At the r2SCAN level, RhIr3Ti4Sb4 (space group P-43m, cubic) shows a ΔHf of -0.96 eV/atom.
According to PBEsol, GaIrHf (space group F-43m, cubic) (remark: without LO-TO splitting) has an ω_max(Γ) of 166 1/cm.